Calculated properties

Mg2HgZnSe4 (space group P-4m2, #115); PBEsol; elastic constant C13: 45.33 GPa; elastic constant C33: 64.77 GPa; elastic constant C44: 22.90 GPa; Poisson's ratio (Hill average): 0.355; longitudinal speed of sound in a polycrystal: 3.828 km/s; transverse speed of sound in a polycrystal: 1.815 km/s
TaZnGaMg (space group I-4m2, #119); PBEsol; elastic constant C13: 96.78 GPa; elastic constant C33: 153.9 GPa; elastic constant C44: 63.97 GPa; Drude plasma energy (mean over directions): 4.303 eV; Drude plasma energy (in the basal plane): 3.752 eV; Drude plasma energy (along c): 5.233 eV
ScAgGa2 (space group P4/mmm, #123); HSE06; elastic constant C13: 61.46 GPa; elastic constant C33: 135.8 GPa; elastic constant C44: 54.61 GPa; Poisson's ratio (Hill average): 0.269; longitudinal speed of sound in a polycrystal: 4.642 km/s; transverse speed of sound in a polycrystal: 2.608 km/s
KGeAs (space group R3m, #160); PBEsol; elastic constant C13: 15.20 GPa; elastic constant C33: 61.31 GPa; elastic constant C44: 19.48 GPa; Poisson's ratio (Hill average): 0.227; longitudinal speed of sound in a polycrystal: 4.107 km/s; transverse speed of sound in a polycrystal: 2.441 km/s